| formula | space group | system | theory | remark | ²⁷Al Fermi contact coupling A_iso [MHz] | b(²⁷Al) = (A∥ − A_iso)/2 [MHz] |
|---|---|---|---|---|---|---|
| α-Al2O3 | R-3c | complex formed by Ga on the Al site and La on the Al site, charge +1, spin 1/2, about C1 symmetry, nucleus: Al with 6 O at 1.79 to 2.04 Å, 2.0 Å from the atom with the most spin | DFT-HSE06 | the isotropic part lacks core polarization | -12.5 | 0.63 |
| wurtzite AlN | - | complex formed by Y on the Al site and the N vacancy, charge 0, spin 1/2, about Cs symmetry, nucleus: Al with 3 N at 1.86 to 1.93 Å, 2.98 Å from the atom with the most spin, mean of 2 alike | r2SCAN on HSE06 geometries | the isotropic part lacks core polarization | 21.9 | 6.39 |